Task: estimate the MACE-MPA-0 (machine-learned potential) result for Ga3InP3Sb in Pm (+6.75% shear strain between [010] and [100]) (remark: without LO-TO splitting).
Answer: top optical phonon 327 cm-1

Task: estimate the PBEsol+D3 result for aluminum monoselenide in R-3m (remark: without LO-TO splitting).
Answer: top optical phonon 464 cm-1

Q: What does PBEsol give for ordered Cd0.5Hg0.5S in I-42d (+0.5% biaxial strain in the (100) plane) (remark: without LO-TO splitting)?
A: The top optical phonon is 284 cm-1.

Q: What does PBEsol give for CdMg5S2Se2Te2 in P1 (remark: without LO-TO splitting)?
A: The top optical phonon is 333 cm-1.